Simulation summary

| Formula | Space group | Case | Theory | Remark | Work function [eV] |
|---|---|---|---|---|---|
| Ti6IrCo | I4/mmm | (100) surface, 6.4 Å film | r2SCAN | doubtful | 4.23 |